formula; symmetry; case; theory; band gap of the bands used, in HSE06 with spin-orbit coupling [eV]
ZnInAsSe; No. 160; -; r2SCAN's bands fitted to HSE06's (with spin-orbit coupling); 0.85
Ge3P4; No. 215; -; r2SCAN's bands fitted to HSE06's (with spin-orbit coupling); 0.78
Li5InS4; No. 59; -; r2SCAN's bands fitted to HSE06's (with spin-orbit coupling); 4.00
CaIn2N2; No. 166; -; r2SCAN's bands fitted to HSE06's (with spin-orbit coupling); 1.30
ZnInSbTe; R3m; -; r2SCAN's bands fitted to HSE06's (with spin-orbit coupling); 0.89
YWB4; No. 55; -; r2SCAN's bands fitted to HSE06's (with spin-orbit coupling); 0.44
ordered Mg0.2Zn0.8Se; No. 156; -; r2SCAN's bands fitted to HSE06's (with spin-orbit coupling); 2.44
Rb2HgSnTe4; No. 121; temperature: 600, bands: hse06, carriers: electrons, doping: 19; r2SCAN's bands fitted to HSE06's (with spin-orbit coupling); 1.08